Within PBEsol ΔSCF on r2SCAN+rVV10 geometries, a surface Al atom (bonded to 3 O, and to Cl of the adsorbate; 0.5 Å above the adsorbate-free surface's top heavy atom) beside the adsorbed product of the step HfCl4 → HfCl3* + Cl* on bare α-Al2O3(0001) (coverage 0.73 per nm²) (remark: its lab check passed, but had no case like this; the product may have lower forms) is found to have an aluminum 2p3/2 core-electron binding energy shift (ΔCEBE) from the same level in the substrate of -0.77 eV. Within r2SCAN ΔSCF on r2SCAN+rVV10 geometries, a surface Al atom (bonded to 8 Ni and 5 Al, and to C of the adsorbate; 2.0 Å below the adsorbate-free surface's top heavy atom) beside reacted CF (split into C (on Al and Ni) and F (on Al)) on clean NiAl(110) (adsorbed at an areal density of 1.08/nm²) (remark: its lab check passed, but had no case like this; other products may be lower) is found to have an aluminum 2p3/2 core-electron binding energy shift (ΔCEBE) from the same level in the substrate of 0.21 eV, an Al 2p3/2 BE shift from the substrate line (initial-state part only) of 0.24 eV and a core-hole screening contribution to the Al 2p3/2 BE shift relative to the substrate signal of -0.03 eV. A surface Al atom (bonded to 3 N, and to F of the adsorbate; 0.1 Å above the adsorbate-free surface's top heavy atom; Al-N 1.84 to 1.91 Å, Al-adsorbate F 1.71 Å; one of 2 alike) beside reacted WF6 (split into F4W (on Al and N) and 2 × F (on Al)) on bare AlN(10-10) (coverage 1.08 per nm²) was studied in PBEsol ΔSCF on r2SCAN+rVV10 geometries (remark: its lab check passed, but had no case like this; other products may be lower), where its aluminum 2p3/2 core-electron binding energy shift (ΔCEBE) from the same level in the substrate equals 0.93 eV. A surface Al atom (bonded to 6 Ru and 4 Al, and to Cl and P of the adsorbate; level with the adsorbate-free surface's top heavy atom; one of 2 alike) beside reacted PCl3 (split into P (on Al and Ru) and 3 × Cl (on Al and Ru)) on clean RuAl(110) (adsorbed at an areal density of 1.00/nm²) was studied in RPBE ΔSCF on r2SCAN+rVV10 geometries (remark: its lab check passed, but had no case like this; other products may be lower), where its aluminum 2p3/2 core-electron binding energy shift (ΔCEBE) from the same level in the substrate equals 1.06 eV.